Calculated properties

compound & symmetry & theory & remark & formation energy [eV per atom] \\
\hline
Ti$_4$C$_2$AsP & P$\bar{6}$m2 & hybrid DFT (HSE06) & doubtful: it includes the strain energy of another functional's geometry & -1.10 \\
CuIrO$_4$ & I4$_1$md & hybrid DFT (HSE06) & doubtful: it includes the strain energy of another functional's geometry & -0.38 \\
SnCuZr & P6$_3$mc & SOGGA & doubtful: it includes the strain energy of another functional's geometry & -0.48 \\
Pt$_2$TaSe$_3$Te$_3$ & Cm & hybrid DFT (HSE06) & doubtful: it includes the strain energy of another functional's geometry & -0.46 \\